Calculated properties

DFT (PBEsol) gives BiTeO in I4/mmm, No. 139 a lowest zone-centre optic mode frequency (negative when imaginary) of 45.96 cm-1.
r2SCAN meta-GGA gives CrSbF<sub>6</sub> in R-3, No. 148 a lowest zone-centre optic mode frequency (negative when imaginary) of 114.7 cm-1.